Computed values

alpha-cobalt(II) orthosilicate, (100) face, outermost layer Co, subsurface 2 O, from the bulk band edges; HSE06; electron affinity 1.94 eV
BaVO2(PO4) [P21/c], (001) surface, ending in O over BaV, from the bulk band edges; HSE06; electron affinity 4.11 eV